[ωB97M-V//ωB97X-D3(BJ)] gas-phase cleavage of the parent ion GeF(OH)2⁺ into the fragment ion Ge(OH)2⁺ and atomic F (remark: not checked against measurements): dissociation energy D_0 = 4.33 eV